DFT results

Calculations on Sr4Te3S (Pm-3m) with PET-OMat-S+D3(BJ) (machine-learned potential) yield a bulk modulus of 38 GPa.
With r2SCAN, we obtain for ZnS (P6_3mc, hexagonal) (at 2.5 GPa) a static dielectric constant of 8.2. Measurements on ZnS (phase not stated) at ambient pressure find a static permittivity of 8.4.
With PBEsol, we obtain for FeTa2 (P-3m1, trigonal) (at 2.5 GPa) a volume of 14.8 Å³ per atom.
With PET-OMat-S (machine-learned potential), we obtain for AlNbTi2C2 (P6_3mc, hexagonal) a shear modulus (Hill average) of 122.1 GPa, a Young's modulus (Hill average) of 294.5 GPa, an elastic constant C11 of 333.8 GPa, an elastic constant C12 of 88.22 GPa, an elastic constant C13 of 88.30 GPa and an elastic constant C33 of 308.1 GPa.
With SevenNet-0 (machine-learned potential), we obtain for ordered Sr2Sn0.5Ge0.5O4 (C2/m, monoclinic) a formation energy of -2.43 eV per atom.
With SOGGA, we obtain for BiCdCsBr6 (P312, trigonal) (remark: without LO-TO splitting) a highest zone-center phonon of 164 cm⁻¹.
Calculations on Sn4Se3S3 (P2/m) with optPBE-vdW yield a formation energy of -0.43 eV per atom.
Calculations on YAsO3 (R3m) with r2SCAN+D3(BJ)-ATM (remark: without LO-TO splitting) yield a highest zone-center phonon of 752 cm⁻¹.
Calculations on ordered Ta0.25Nb0.75N (Cm, monoclinic) with PET-OMAD-S (machine-learned potential) yield a bulk modulus of 300 GPa.
With revTPSS, we obtain for BaLi2P2 (I4/mmm, tetragonal) a volume of 19.8 Å³ per atom.
Calculations on chalcopyrite InGaP2 (I-42d) with OFR2 yield a calculated band gap of 1.29 eV. As measured, InGaP2 (phase not stated) has a band gap of 1.83 eV (p-type layer in tandem cell).
With HSE06, we obtain for CuAu2PSe4 (I-4, tetragonal) a formation energy of -0.07 eV per atom.